DFT results

SiO2 layer on the (110) surface of silicon, Si atom (bonded to 4 Si at 2.35 to 2.37 Å; 3.3 Å from the defect's centre; 4.6 Å into the Si from the interface) at interstitial H (charge +1; 1.4 Å into the Si from the interface) in a stack by r²SCAN ΔSCF on HSE06 geometries (remark: atoms' shifts narrowly missed their lab check; one small model of the interface; the frozen core made Si's shifts 12% too large in test molecules) → Si 2p BE shift vs. the same atom without the defect 0.45 eV